* DyPtBi [F-43m]: r2SCAN meta-GGA largest spin moment on one atom 4.725 μB